DFT results

formula & symmetry & system & functional & remark & surface energy per unit area [J/m2] \\
\hline
Rh3Pb7 & Im-3m & (110) surface & r²SCAN & - & 0.55 \\
Cu$_2$Al$_2$Te$_3$S & C2, no. 5 & (11$\bar{1}$) surface plane & r2SCAN+rVV10 & - & 0.54 \\
cadmium(II) iodide & I$\bar{4}$2d, no. 122 & (114) surface plane & r2SCAN+rVV10 & - & 0.31 \\
Gd2Ni2O5 & P4/mmm & (201) surface & r2SCAN+U & perhaps lowered by a distortion & 0.69 \\